First-principles data

CoBe8Ga (space group R-3m)
functional: r2SCAN meta-GGA
E_form: 0.02 eV/atom

CoMoN2 (space group P63/mmc), double counting: following, bands: r2scan, kelvin: 600
functional: r2SCAN+DMFT at 600 K
relative change in resistivity for a tenfold reduction in the assumed scattering rate: 35 %
κe(600 K) from paramagnetic DMFT: 6.9 W m⁻¹ K⁻¹